With r2SCAN, we obtain for Li2Sr3Tl in No. 164 a reflectivity for light of wavelength 450 nm of 56 %, a reflectivity for light of wavelength 550 nm of 55 %, a reflectivity for light of wavelength 633 nm of 50 % and a reflectivity for light of wavelength 650 nm of 50 %. With r2SCAN, we obtain for Cr2Ni5Rh in No. 71 a magnetization of 0.44 T and a spin polarization P at the Fermi energy of -17 %. With r2SCAN, we obtain for Sc2Zn16Ga in No. 160 an avg. Bader vol. (Sc) of 12.8 Å3, an avg. Bader vol. (Zn) of 15.1 Å3 and an avg. Bader vol. (Ga) of 17.7 Å3. With r2SCAN shifted to the HSE06 gap, we obtain for Ra2EuSbO6 in No. 225 a photon energy at which the direct absorption coefficient reaches 10 μm⁻¹ of 3.74 eV, an absorption coefficient at 589 nm from direct transitions of 0.00 per μm and an ideal solar cell efficiency for a 0.5 μm thick absorber with direct absorption only of 1.3 %. With r2SCAN, we obtain for HfZr2Mn8Al in No. 156 a partial DOS of Hf 5d states at EF per eV and Hf atom of 0.71, a partial DOS of Zr 4d states at EF per eV and Zr atom of 0.64, a partial DOS of Mn 3d states at EF per eV and Mn atom of 0.53 and a partial DOS of Al 3p states at EF per eV and Al atom of 0.23. Calculations on K3HoBr6 in No. 14 with r2SCAN+rVV10 shifted to the HSE06 gap (remark: 4f levels left out) yield a photon energy at which the direct absorption coefficient reaches 1 μm⁻¹ of 5.93 eV, a calculated absorption onset energy minus bandgap of 0.03 eV, a photon energy at which the direct absorption coefficient reaches 10 μm⁻¹ of 6.04 eV, an absorption coefficient at 589 nm from direct transitions of 0.00 per μm and an ideal solar cell efficiency for a 0.5 μm thick absorber with direct absorption only of 0.0 %. Calculations on C13H13ClN2OS in No. 2 with r2SCAN+rVV10 yield a hole mass mh at 3° off the b-axis of 2.9 m_0, a hole effective mass at 26° from [1−11] of 5.2 m_0 and a hole effective mass at 6° from [10−1] of 27 m_0. Calculations on Hf2Pd4Au3 in No. 12 with r2SCAN yield a Hf 5d electron count per atom (filled states) of 2.9, a band center ε_5d − EF of occupied Hf states of -3.13 eV, a Pd 4d electron count per atom (filled states) of 9.3, a band center ε_4d − EF of occupied Pd states of -3.09 eV, an Au 5d electron count per atom (filled states) of 9.6 and a band center ε_5d − EF of occupied Au states of -5.01 eV. With r2SCAN, we obtain for CeZn3As3 in No. 40 an electron effective mass along b of 0.48 m_0, a c-axis electron effective mass of 0.64 m_0 and a me* along a of 0.94 m_0. With r2SCAN, we obtain for SrMgRh2Ge2 in No. 99 a bulk modulus K of 66 GPa. With r2SCAN+rVV10, we obtain for TeSe2O6 in No. 146 a principal component of the electric field gradient at the tellurium site of 1.05 ×10²¹ V/m² and a ηQ(Te) of 0.00. Calculations on CrPdPt2 in No. 123 with r2SCAN yield a ρλ along the worst axis of 6.92 ×10⁻¹⁶ Ω m².